First-principles data

Crystal, System, Functional, Remark, Electric quadrupole interaction constant C_Q(⁶⁷Zn) [MHz], η (EFG)
"InGaZnO4 (amorphous, low density, 5.53 g/cm³)", "Zn atom (bonded to 4 O; 3.81 Å from the defect) at an O vacancy holding two H (charge +2; as one H on metal and a hydroxyl; the missing O was bonded to 4 In; nearest metals In at 2.3 Å, In at 2.3 Å, In at 2.3 Å, In at 2.6 Å and Ga at 3.6 Å)", r2SCAN meta-GGA, such values missed their lab check; a learned potential made the glass, 26.3, 0.59